Computed values

crystal; space group; case; method; result; measured
BaIrAsO6; No. 149; -; r²SCAN; lowest optical phonon at the zone centre (negative if imaginary) 87.45 cm⁻¹; -
CdAs2; I4122; -; evGW0@PBEsol; theoretical band gap 0.7 eV; band gap = 1.0 eV (approximate value, crystalline)
HfZrCrN3; No. 5; -; HSE; theoretical band gap 0.0 eV; -
Si3CN4; Pm; -; r2SCAN+D3(BJ); "hole mass (harmonic mean over directions) 0.613 m_e; highest zone-centre vibration of the computed cell 1111 cm⁻¹; energy of mixing from CN and SiN in the Pnnm structure 176.8 meV/atom"; -
Li2RaSiS4; No. 121; -; HISS; theoretical band gap 4.2 eV; -
InAl3P3Sb; P3m1; -; HSE; theoretical band gap 1.0 eV; -
brownmillerite-type Sr2In2O5; -; under biaxial strain of +2.4% in the (100) plane, other dimensions fixed; r²SCAN; static permittivity 15; -
TaVCSi; P-3m1; -; r²SCAN; "density 9.043 g/cm³; mean distance to the nearest neighbour 2.222 Å; lattice constant a 3.088 Å; lattice constant c 12.10 Å; mean distance from the Ta site to its 3 nearest neighbours 2.175 Å"; -
CdIr2Sn2; P-3m1; -; r²SCAN; lowest optical phonon at the zone centre (negative if imaginary) 72.07 cm⁻¹; -
ScGaY2N4; No. 65; -; PET-OMAD-S (machine-learned potential); "shear modulus (Hill average) 106.8 GPa; Young's modulus (Hill average) 264.0 GPa; Poisson's ratio (Hill average) 0.236; longitudinal speed of sound in a polycrystal 7.344 km/s; transverse speed of sound in a polycrystal 4.319 km/s; elastic Debye temperature 611.9 K"; -
Ag2In2Se3S; No. 6; -; GGA-PBEsol; bulk modulus 52 GPa; -
BaAlAu2Ga; No. 119; -; HSE; volume 23 Å³ per atom; -
TiCuAl2; No. 119; -; GGA-PBEsol; "density 4.720 g/cm³; mean distance to the nearest neighbour 2.684 Å; lattice constant a 3.796 Å; lattice constant c 8.074 Å; mean distance from the Ti site to its 12 nearest neighbours 2.742 Å"; -
gallium(III) oxide; No. 60; +1% (100) biaxial strain; r²SCAN; "longest distance from O to its first shell of neighbours 2.098 Å; strain normal to the (100) plane -1.001 %"; -
ZnO2; Pa-3; +0.5% biaxial strain in the (110) plane; PET-OMat-S+D3(BJ) (machine-learned potential); volume 10 Å³ per atom; -
WC-type zirconium monotelluride; -; +1.5% strain along [11-20], no Poisson relaxation; r²SCAN; "mean distance to the nearest neighbour 2.935 Å; shortest distance from Zr to its first shell of neighbours 2.935 Å; longest distance from Zr to its first shell of neighbours 2.942 Å"; -
ordered Sc0.5In0.5N; No. 129; -; GGA-PBEsol; "elastic constant C13 130.4 GPa; elastic constant C33 318.0 GPa; elastic constant C44 134.5 GPa; Poisson's ratio (Hill average) 0.240; longitudinal speed of sound in a polycrystal 7.383 km/s; transverse speed of sound in a polycrystal 4.317 km/s"; -
lithium hexafluoroniobate; No. 12; -; DD-PBE0+SOC; theoretical band gap 10.8 eV; -
La6P4SeS; C2/m; -; HSE; volume 27 Å³ per atom; -
MgAgAl4; C2/m; +0.8% biaxial strain in the (001) plane; LDA; theoretical band gap 0.0 eV; -
HfTi2SnC4; No. 156; -; SevenNet-0 (machine-learned potential); energy of formation 0.0 eV per atom; -
Pb5SSeTe3; No. 160; -; r2SCANh; theoretical band gap 1.3 eV; -
Al2CS; No. 115; -; GGA-PBEsol; static permittivity 11; -
Mg3Hg2ZnS6; No. 156; -; r²SCAN; hole mass (harmonic mean over directions) 0.428 m_e; -